Simulation summary

Crystal; Space group; System; Theory; Remark; Result
Ruddlesden-Popper Ba2SnO4; I4/mmm; -; AM05; -; computed direct gap Eg,dir 3.156 eV
Ag4CuIn3; P3m1, trigonal; -; SOGGA11; -; V/N 20 Å^3/atom
Li2SiSeO6; R3; -; MS2; -; electron effective mass 0.84 mₑ
C4H6Cl10Si4; P-1; -; DFT-LDA; -; computed direct gap Eg,dir 4.920 eV
Mg3InHf4Co6; Pm; -; DFT-LDA; doubtful: the average over energy may be far from the value at the Fermi level itself, and can even change the other way; density of states within about 0.4 eV of the Fermi energy 0.821 states/eV per atom
Ni10HgAu; C2/m, monoclinic; sheared by +2.25% between the [010] and [100] axes; HSE12s; -; computed band gap 0.0 eV
FeAg8; I4/mmm, tetragonal; -; PET-OMat-S (machine-learned potential); -; lowest optical-branch frequency at the BZ center (negative for an imaginary mode) 79.08 cm^-1
BeZrIrAl; F-43m, cubic; -; rSCAN; -; V/N 15 Å^3/atom
Ga2TeSe; P63mc; +0.8% biaxial strain in the (0001) plane; rev-vdW-DF2; -; "E(ε) − E(0) 0.824 meV atom⁻¹; mean in-plane stress σ∥ (positive = tensile) 0.685 GPa"
BiO2; C2/c, monoclinic; +2% biaxial strain parallel to (001); DFT-LDA; -; electron effective mass 0.63 mₑ
Sc2AuAl3; P3m1, trigonal; -; DFT (r2SCAN); -; enthalpy of formation -0.6 eV per atom
InGa5B2Sb8; R3m, rhombohedral; -; DFT (r2SCAN); -; V/N 27 Å^3/atom
Ag8CuSn3; P3m1; at 0.5 GPa; r2SCAN+D3(BJ); -; V/N 19 Å^3/atom
ScSb3Se4Te2; Cm, monoclinic; -; PET-OMat-S+D3(BJ) (machine-learned potential); -; V/N 28 Å^3/atom
Mn6IrCo; P4/mmm, tetragonal; -; MACE-MPA-0 (machine-learned potential); -; lowest optical-branch frequency at the BZ center (negative for an imaginary mode) 93.50 cm^-1
TiZnCd2; P4/mmm, tetragonal; cell parameters taken from TiZnIn2; DFT (PBEsol); -; Debye characteristic temperature from elastic data 259.4 K
B2PAs; I-42d; +1.6% uniaxial strain along [001]; DD-RSH-CAM; -; computed direct gap Eg,dir 2.135 eV
TiZr3SSe7; P3m1; +1.2% biaxial strain in the (0001) plane; r2SCAN+D3(BJ); -; V/N 25 Å^3/atom
Pd4Ge; P4/nbm, tetragonal; -; optB88-vdW; doubtful; density of states within about 0.2 eV of the Fermi energy 0.449 states/eV per atom
Ta2TiMo9; Immm; -; DFT (r2SCAN); -; V/N 16 Å^3/atom
HfZr4Zn; P4/mmm, tetragonal; +1.5% biaxial strain parallel to (100); vdW-DF-cx; -; density of states within about 0.2 eV of the Fermi energy 1.326 states/eV per atom
GeCl3; R-3; -; HSE06+D3; -; "crystal density 2.242 g/cc; average nearest-neighbor distance ⟨dNN⟩ 2.122 Å; lattice constant a 6.496 Å; c-axis lattice parameter 21.76 Å; average first-shell bond length around the Cl site 2.122 Å"
RuPdAs; F-43m, cubic; -; RPA@r2SCAN; -; enthalpy of formation -0.2 eV per atom
Ca2Co2SiN; Immm, orthorhombic; -0.5% biaxial strain parallel to (010); MACE-MPA-0 (machine-learned potential); -; "E(ε) − E(0) 0.351 meV atom⁻¹; mean in-plane stress σ∥ (positive = tensile) -0.709 GPa"